formula & case & functional & remark & log10 of the net turnover frequency in s⁻¹ at 150 °C, neglecting competing reactions & log10 of the net turnover frequency in s⁻¹ at 250 °C, neglecting competing reactions & log10 of the net turnover frequency in s⁻¹ at 350 °C, neglecting competing reactions \\
\hline
non-crystalline HfO$_2$ with 6.7 surface OH groups per square nanometer & reaction O-H* + HfCpCl3 → O-HfCl3* + CpH (HfCpCl3 = trichloro(cyclopentadienyl)hafnium) at a full inhibitor layer of aniline (bound by aniline + OH* → C6H6N* + H2O; 4.2 per nm²), less one molecule per cell,, at a gas pressure of 10 Pa, in a 1.19 nm² simulation cell & transition-state theory on HSE06-D3(BJ)//r²SCAN+rVV10 & not checked against measurements; one patch of a glass that a learned potential made; with estimated vibrations & -8.4 & -7.2 & -6.3 \\